* amorphous indium-zinc oxide (1:2 In:Zn), pristine structure from quench run 7: HSE06 ΔSCF on r2SCAN geometries (remark: such values missed their lab check; a learned potential made the glass) change in the mean binding-energy difference O 1s less In 3d (relative to crystalline In2O3) 0.02 eV, change in the mean binding-energy difference O 1s less Zn 2p (relative to crystalline ZnO) -0.52 eV